Simulation summary

wurtzite AlN alloyed with Ca and Ti at 8.33% and 8.33% of the cation sites, respectively, biaxially strained (+2%) (0001) film, single Al40Ca4Ti4N48 SQS, coherent polarization reversal through the layered hexagonal phase by r2SCAN (remark: the same calculation in r2SCAN+rVV10 missed its lab check; real films switch at far lower fields) => Ec,int from the path's maximum slope, forward direction 24.5 MV/cm, intrinsic coercive field from max. dE/dP along the path, backward switching 23.1 MV/cm